Calculated properties

SevenNet-l3i5+D3(BJ) (machine-learned potential) predicts that C24H15F6O8SbS8 (space group P-1) has a polycrystalline shear modulus in the Voigt-Reuss-Hill approximation of 5.06 GPa, a modulus of elasticity (Hill average) of 13.36 GPa and a ν_VRH of 0.320.

PET-OMat-S (machine-learned potential) predicts that Hf4RuAg3 (space group P4/mmm) has a polycrystalline shear modulus in the Voigt-Reuss-Hill approximation of 35.79 GPa, a modulus of elasticity (Hill average) of 98.02 GPa, an elastic modulus C11 of 156.7 GPa, an elastic modulus C12 of 106.5 GPa, an elastic modulus C13 of 110.7 GPa and an elastic modulus C33 of 155.0 GPa.